Calculated properties

According to r2SCAN, Ta2Co3Au2 (R-3m) has a bulk elastic modulus of 174 GPa.
According to r2SCAN, MnAlGe (Cm, #8) has a second-order elastic constant C<sub>11</sub> of 189 GPa, a second-order elastic constant C<sub>12</sub> of 58.4 GPa, a second-order elastic constant C<sub>13</sub> of 5.7 GPa, a second-order elastic constant C<sub>22</sub> of 150 GPa, a second-order elastic constant C<sub>23</sub> of 75.3 GPa and a second-order elastic constant C<sub>33</sub> of 138 GPa.
According to r2SCAN, Ca<sub>5</sub>Pd<sub>4</sub>In (P4/mmm, #123) has a shear modulus G of 20.5 GPa, a Young's modulus (Y) of 54.6 GPa, a Poisson's ratio σ of 0.33, a crystal density of 5.40 g/cm3, a bulk modulus of 53.7 GPa and an A<sub>U</sub> of 1.4.
According to r2SCAN, ZrTa4Ru5 (P4/mmm) has an interband ε<sub>2</sub> at 3 eV of 27 and an interband ε<sub>2</sub> at 5 eV of 15.
At the r2SCAN level, Au<sub>2</sub>Ga<sub>2</sub>Sn (P6<sub>3</sub>/mmc, #194) shows an unscreened Drude ħω_p of 6.50 eV, a minimum unscreened ħω_p over polarizations of 4.68 eV, a lowest plasmon energy of 13.59 eV, a LSPR quality factor −ε′/ε″ (λ = 633 nm) of 0.57, a percentage of solar radiation absorbed by an opaque slab of 25 % and a T<sub>vis</sub> of a 10 nm film of 13 %.
At the r2SCAN with spin–orbit coupling level, RbSbClF<sub>3</sub> (P-1, #2) shows a SOC-induced valence-band spin splitting of 0.00 meV, a spin-splitting coefficient α<sub>VB</sub> of 0.00 eV Å, a conduction-band spin splitting of 0.00 meV and a spin-splitting parameter α of the conduction band of 0.00 eV Å.
According to r2SCAN, Sc5RuAg4 (P4/mmm) has an average volume per atom of 19.1 Å³/atom.
According to r2SCAN with spin–orbit coupling, BaAu2GeSe3S (P1) has a SOC-induced valence-band spin splitting of 27 meV, a spin-splitting coefficient α<sub>VB</sub> of 0.28 eV Å, a conduction-band spin splitting of 5 meV and a spin-splitting parameter α of the conduction band of 0.17 eV Å.